Simulation summary

When tetragonal Mg2Zr2Ti (I4/mmm) is calculated with r2SCAN meta-GGA, the enthalpy of formation is 0.0 eV atom⁻¹.

When zinc-site nickel (next to 7 Ag, 2 Au and 3 Zn) in monoclinic Au2Ag5Zn4 (C2/m) (1 of 12 replaced) is calculated with optB88-vdW (remark: doubtful: it includes the strain energy of another functional's geometry), the substitution energy E_sub is 0.6 eV.

In the lab, undoped BaAl2S4 (cubic, Pa-3) shows a band gap of 4.1 eV. We ran PBE0-1/3 on a neutral aluminum self-interstitial in tetragonal BaAl2S4 (P4/nbm) (calculated in a cell of 28 atoms) (remark: doubtful) and found that its computed widest gap in the density of states around E_F is 2.290 eV.

We ran WC on a neutral Te-on-Sc antisite (site 2 of 2) in Sc6As5Te (C2/m) (36-atom cell) and found that its DOS within ~0.4 eV of E_F is 0.301 states/eV per atom.